Computed values

Within r²SCAN, the (100) face of NaAlSe2 in I4/mcm, No. 140 (3.8 Å film) is found to have a CBM depth below vacuum of 2.8 eV.

The (001) face of SrGeN2 in P2_1/c, No. 14 (13.1 Å film) was studied in HSE12s+SOC, where its CBM depth below vacuum equals 1.3 eV.

The (11-20) face of Mg2Zn3Se2Te3 in R3m, No. 160 (8.5 Å film) was studied in HISS+SOC, where its CBM depth below vacuum equals 3.2 eV.

Within WC, the (11-20) face of CaBe2P2 in P-3m1, No. 164 (9.3 Å film) is found to have a CBM depth below vacuum of 2.8 eV.